Within r2SCAN, ZnHfO<sub>3</sub> (space group Cm, no. 8) is found to have a calculated E<sub>gap</sub> of 3.18 eV.
Mn<sub>6</sub>AgZnN<sub>2</sub> (space group P4/mmm, no. 123) (ε_[100] = +1.6%, uniaxial) was studied in PBEsol, where its calculated E<sub>gap</sub> equals 0.00 eV.
ordered Si<sub>0.5</sub>Sn<sub>0.5</sub> (space group P6<sub>3</sub>mc, no. 186) was studied in PBE, where its calculated E<sub>gap</sub> equals 0.23 eV.
ordered Sn<sub>0.5</sub>Si<sub>0.5</sub>O<sub>2</sub> (space group P2<sub>1</sub>, no. 4) (in the GeSiO<sub>4</sub> lattice) was studied in r2SCAN, where its calculated E<sub>gap</sub> equals 3.09 eV.